Computed values

rutile (TiO2) by r2SCAN → ρ_calc 4.25 g/cc, cohesive energy per atom 6.77 eV/atom [lab value: density 4.25 g/cm³ (rutile, synthetic), cohesive energy 6.5805 eV per atom (rutile, 0 K)]
NaYZrS4 [No. 10] by r2SCAN → ρ_calc 3.25 g/cc, formation energy with respect to competing phases 45 meV/atom, cohesive energy per atom 5.19 eV/atom
LiAlAsCl7 [No. 186] by r2SCAN → ρ_calc 2.03 g/cc, formation energy with respect to competing phases 37 meV/atom, cohesive energy per atom 3.16 eV/atom
LiMgAuSn [F-43m] by r2SCAN → ρ_calc 7.71 g/cc, cohesive energy per atom 2.82 eV/atom, total density of states (TDOS) at E_F 0.164 per eV per atom
U4CrSi3 [No. 140], ISPIN = 1 by r2SCAN → ρ_calc 12.53 g/cc, cohesive energy per atom 5.15 eV/atom, total density of states (TDOS) at E_F 1.881 per eV per atom
delta-TiH2 by r2SCAN → ρ_calc 3.88 g/cc, formation energy with respect to competing phases -64 meV/atom, cohesive energy per atom 3.66 eV/atom, total density of states (TDOS) at E_F 0.50 per eV per atom [lab value: density 3.75 g/cm³ (fcc); TiH2 (phase not stated): cohesive energy 3.59 eV per atom]
CsV2O5 [No. 129] by r2SCAN+U → ρ_calc 3.30 g/cc, formation energy with respect to competing phases 8 meV/atom [lab value: CsV2O5 (monoclinic, P21/c): density 3.87 g/cm³]
Mn3Ge [No. 194] by PBE → ρ_calc 8.12 g/cc, formation energy with respect to competing phases 14 meV/atom, cohesive energy per atom 3.94 eV/atom, total density of states (TDOS) at E_F 0.68 per eV per atom